DFT results

| compound | case | functional | remark | quadrupole coupling C_Q of ¹⁷O [MHz] |
|---|---|---|---|---|
| InGaZnO4 (amorphous, low density, 5.53 g/cm³) | O atom (bonded to 2 In and 2 Zn; 2.74 Å from the defect) at an O vacancy (charge 0; the missing O was bonded to 2 Ga and 3 Zn; nearest metals Zn at 1.7 Å, Ga at 1.7 Å, Ga at 2.3 Å, Zn at 2.4 Å and Zn at 2.5 Å) | LAK on r2SCAN geometries | such values missed their lab check; a learned potential made the glass | 3.90 |